With PW6B95-D3(BJ)//ωB97X-D3(BJ), we obtain for the reactant complex of the gas-phase abstraction SiH3N(CH3)2 + Cl → SiH3N(CH2)(CH3) + HCl (doublet) (remark: not checked against measurements) a relative enthalpy at 298 K (vs. separated reactants) of -93.5 kJ mol⁻¹. Calculations on the product complex for the gas-phase abstraction reaction InF3 + SiH3 → InF2 + SiH3F (spin-1/2 state) with PBE0-D3(BJ)//ωB97X-D3(BJ) (remark: not checked against measurements) yield a relative enthalpy at 298 K (vs. separated reactants) of -231.3 kJ mol⁻¹. With r2SCAN-D4//ωB97X-D3(BJ), we obtain for the reactant complex of the gas-phase ligand exchange CoCp(CO)2 + AlH3 → CoH(CO)2 + AlH2Cp (singlet spin state) (remark: not checked against measurements) a relative enthalpy at 298 K (vs. separated reactants) of -64.3 kJ mol⁻¹. With PW6B95-D3(BJ)//ωB97X-D3(BJ), we obtain for the product complex of the gas-phase reaction MoF6 + Si(OH)(NH2)3 → Mo(OSi(NH2)3)F5 + HF (singlet; second reactant: a molecular model of a silanol on nitride; surface modeled: silicon nitride) (remark: not checked against measurements) a relative enthalpy at 298 K (vs. separated reactants) of -83.5 kJ mol⁻¹. Calculations on the post-reactive complex in the gas-phase abstraction reaction of H atoms with MoBr4 to give MoBr3 and HBr (quartet state) with r2SCAN-D4//ωB97X-D3(BJ) (remark: not checked against measurements) yield a relative enthalpy at 298 K (vs. separated reactants) of -77.0 kJ mol⁻¹. Calculations on the product complex of the gas-phase ligand exchange MoF6 + AlCl3 → MoClF5 + AlCl2F (singlet) with PW6B95-D3(BJ)//ωB97X-D3(BJ) (remark: not checked against measurements) yield a relative enthalpy at 298 K (vs. separated reactants) of -77.0 kJ mol⁻¹. With ωB97M-V//ωB97X-D3(BJ), we obtain for the reactant complex of the gas-phase oxidative addition Ru(dmbd)(CO)2 + CH3OH → RuH(CH3O)(dmbd)(CO)2 (singlet; dmbd: 2,3-dimethylbutadiene) (remark: not checked against measurements) a relative enthalpy at 298 K (vs. separated reactants) of -69.5 kJ mol⁻¹. With PBE0-D3(BJ)//ωB97X-D3(BJ), we obtain for an intermediate species in the gas-phase formation of Rh(SiH2Cl)Cl2 from RhCl3 and SiH2 via insertion (total spin 0, having both the existing and the new bonds) (remark: not checked against measurements; a ground state's spin is unsure) a relative enthalpy at 298 K (vs. separated reactants) of -413.8 kJ mol⁻¹. Calculations on an intermediate of the gas-phase ligand exchange TaF5 + BH3 → TaHF4 + BH2F (singlet, with both the old and the new bonds) with r2SCAN-D4//ωB97X-D3(BJ) (remark: not checked against measurements) yield a relative enthalpy at 298 K (vs. separated reactants) of -63.3 kJ mol⁻¹. Calculations on the reactant complex of the gas-phase oxidative addition RhCp + SiH2Cl2 → RhH(SiHCl2)Cp (triplet) with r2SCAN-D4//ωB97X-D3(BJ) (remark: not checked against measurements) yield a relative enthalpy at 298 K (vs. separated reactants) of -103.3 kJ mol⁻¹. With PW6B95-D3(BJ)//ωB97X-D3(BJ), we obtain for the reactant complex of the gas-phase ligand exchange Ti(CH3)Cl3 + BH3 → TiH(CH3)Cl2 + BH2Cl (singlet) (remark: not checked against measurements) a relative enthalpy at 298 K (vs. separated reactants) of -147.7 kJ mol⁻¹. With ωB97M-V//ωB97X-D3(BJ), we obtain for the reactant complex of the gas-phase abstraction BCl3 + SiH3 → BCl2 + SiH3Cl (doublet) (remark: not checked against measurements) a relative enthalpy at 298 K (vs. separated reactants) of -22.6 kJ mol⁻¹. With PBE0-D3(BJ)//ωB97X-D3(BJ), we obtain for the product complex of the gas-phase ligand exchange Ru(Me-amd)2(CO)2 + AlH3 → RuH(Me-amd)(CO)2 + AlH2(Me-amd) (singlet; Me-amd: N,N'-dimethylacetamidinate) (remark: not checked against measurements) a relative enthalpy at 298 K (vs. separated reactants) of -246.9 kJ mol⁻¹. With PW6B95-D3(BJ)//ωB97X-D3(BJ), we obtain for the encounter complex for gas-phase conversion of Rh(CH2CHCH2)3 and Al(CH3)3 into Rh(CH2CHCH2)2(CH3) and Al(CH2CHCH2)(CH3)2 by ligand exchange (singlet spin state) (remark: not checked against measurements) a relative enthalpy at 298 K (vs. separated reactants) of -46.9 kJ mol⁻¹. With ωB97M-V//ωB97X-D3(BJ), we obtain for the reactant complex of the gas-phase reaction HfCp2Cl2 + HOSiH2OSiH2OH → Hf(OSiH2OSiH2OH)CpCl2 + CpH (singlet; second reactant: a molecular model of a pair of neighbouring silanols; surface modeled: silica) (remark: not checked against measurements) a relative enthalpy at 298 K (vs. separated reactants) of -46.6 kJ mol⁻¹. Calculations on the reactant complex of the gas-phase ligand exchange Pt(MeCp)(CH3)3 + AlH3 → PtH(CH3)3 + AlH2(MeCp) (singlet spin state) with r2SCAN-D4//ωB97X-D3(BJ) (remark: not checked against measurements) yield a relative enthalpy at 298 K (vs. separated reactants) of -30.2 kJ mol⁻¹. With ωB97M-V//ωB97X-D3(BJ), we obtain for the reactant complex of the gas-phase ligand exchange AlF3 + SiH3N(CH3)2 → Al(N(CH3)2)F2 + SiH3F (singlet) (remark: not checked against measurements) a relative enthalpy at 298 K (vs. separated reactants) of -166.0 kJ mol⁻¹. With ωB97M-V//ωB97X-D3(BJ), we obtain for an intermediate of the gas-phase ligand exchange Ru(Me-amd)2(CO)2 + Si2H6 → RuH(Me-amd)(CO)2 + CH3NC(CH3)N(CH3)SiH2SiH3 (singlet, with both the old and the new bonds; Me-amd: N,N'-dimethylacetamidinate) (remark: not checked against measurements) a relative enthalpy at 298 K (vs. separated reactants) of -10.6 kJ mol⁻¹. With ωB97M-V//ωB97X-D3(BJ), we obtain for the encounter complex for gas-phase conversion of RhCl3 and AlI3 into RhCl2I and AlClI2 by ligand exchange (singlet spin state) (remark: not checked against measurements; a ground state's spin is unsure) a relative enthalpy at 298 K (vs. separated reactants) of -39.4 kJ mol⁻¹. Calculations on the post-reaction complex for the gas-phase ligand metathesis ZrF4 + Al(C2H5)3 → Zr(C2H5)F3 + Al(C2H5)2F (singlet spin state) with PBE0-D3(BJ)//ωB97X-D3(BJ) (remark: not checked against measurements) yield a relative enthalpy at 298 K (vs. separated reactants) of -125.6 kJ mol⁻¹. With ωB97M-V//ωB97X-D3(BJ), we obtain for the product complex of the gas-phase protolysis Al(N(CH3)2)3 + HCl → Al(N(CH3)2)2Cl + HN(CH3)2 (singlet spin state) (remark: not checked against measurements) a relative enthalpy at 298 K (vs. separated reactants) of -208.4 kJ mol⁻¹. Calculations on the reactant complex of the gas-phase reaction HN(CH3)2 + Si(O)(OSiH3)2 → Si(OH)(OSiH3)2(N(CH3)2) (singlet; second reactant: a molecular model of a silanone, which is an Si=O; surface modeled: silica) with r2SCAN-D4//ωB97X-D3(BJ) (remark: not checked against measurements) yield a relative enthalpy at 298 K (vs. separated reactants) of -170.6 kJ mol⁻¹. With PBE0-D3(BJ)//ωB97X-D3(BJ), we obtain for the encounter complex for gas-phase conversion of Rh(CH2CHCH2)3 and AlH(CH3)2 into RhH(CH2CHCH2)2 and Al(CH2CHCH2)(CH3)2 by ligand exchange (singlet spin state) (remark: not checked against measurements) a relative enthalpy at 298 K (vs. separated reactants) of -43.1 kJ mol⁻¹. With r2SCAN-D4//ωB97X-D3(BJ), we obtain for the prereactive complex in the gas-phase abstraction reaction of H atoms with SnCl2 forming SnCl and HCl (spin-1/2 state) (remark: not checked against measurements) a relative enthalpy at 298 K (vs. separated reactants) of -111.5 kJ mol⁻¹. With ωB97M-V//ωB97X-D3(BJ), we obtain for the post-reaction complex for the gas-phase ligand metathesis SiH2Cl2 + Al(C2H5)3 → SiHCl2CH2CH3 + AlH(C2H5)2 (singlet spin state) (remark: not checked against measurements) a relative enthalpy at 298 K (vs. separated reactants) of -65.1 kJ mol⁻¹. With PW6B95-D3(BJ)//ωB97X-D3(BJ), we obtain for the product complex of the gas-phase abstraction Ru(C2H5)Cp(CO)2 + OH → Ru(CH3CH)Cp(CO)2 + H2O (doublet) (remark: not checked against measurements) a relative enthalpy at 298 K (vs. separated reactants) of -112.0 kJ mol⁻¹. Calculations on an intermediate of the gas-phase ligand exchange Cu(Me-amd) + AlCl3 → CuCl + Al(Me-amd)Cl2 (singlet, with both the old and the new bonds; Me-amd: N,N'-dimethylacetamidinate) with ωB97M-V//ωB97X-D3(BJ) (remark: not checked against measurements) yield a relative enthalpy at 298 K (vs. separated reactants) of -298.0 kJ mol⁻¹. Calculations on the reactant complex of the gas-phase reaction HfCpCl3 + HOSiH2OSiH2OH → Hf(OSiH2OSiH2OH)Cl3 + CpH (singlet; path: direct proton transfer from the second OH; second reactant: a molecular model of a pair of neighbouring silanols; surface modeled: silica) with PBE0-D3(BJ)//ωB97X-D3(BJ) (remark: not checked against measurements) yield a relative enthalpy at 298 K (vs. separated reactants) of -82.3 kJ mol⁻¹. With r2SCAN-D4//ωB97X-D3(BJ), we obtain for the prereaction complex for gas-phase formation of GaClF2 and HF from GaF3 and HCl by protonolysis (singlet spin state) (remark: not checked against measurements) a relative enthalpy at 298 K (vs. separated reactants) of -50.7 kJ mol⁻¹. Calculations on the product complex of the gas-phase ligand exchange Ni(CH2CHCH2)Cp + AlH3 → NiH(CH2CHCH2) + AlH2Cp (singlet) with ωB97M-V//ωB97X-D3(BJ) (remark: not checked against measurements) yield a relative enthalpy at 298 K (vs. separated reactants) of -111.3 kJ mol⁻¹. With ωB97M-V//ωB97X-D3(BJ), we obtain for the reactant complex of the gas-phase ligand exchange TaI5 + AlCl3 → TaClI4 + AlCl2I (singlet) (remark: not checked against measurements) a relative enthalpy at 298 K (vs. separated reactants) of -58.3 kJ mol⁻¹. Calculations on the encounter complex for gas-phase conversion of WBr5 and BH3 into WHBr4 and BH2Br by ligand exchange (spin-1/2 state) with r2SCAN-D4//ωB97X-D3(BJ) (remark: not checked against measurements; strong spin-orbit coupling is left out) yield a relative enthalpy at 298 K (vs. separated reactants) of -38.1 kJ mol⁻¹.